Calculations on the Σ13 (320)[001] symmetric tilt grain boundary in diamond-cubic C with r2SCAN meta-GGA yield a minimum C-C distance of 1.47 Å. Calculations on the Σ35 (513)[11-2] symmetric tilt grain boundary in rock-salt TaC with r2SCAN meta-GGA yield a shortest C–C interatomic distance of 1.52 Å, a closest C-Ta approach of 2.09 Å and a shortest Ta–Ta interatomic distance of 2.87 Å.